- ordered Mg₀.₅Cd₀.₅Te in No. 122, uniaxially strained by +1% along [001]: DFT-PBEsol minimum optical phonon frequency ω_min at the Γ point (imaginary modes negative) 39.52 cm^-1, relative permittivity ε_r (electronic contribution, averaged over directions) 6.913, isotropically averaged refractive index n(λ → ∞) 2.629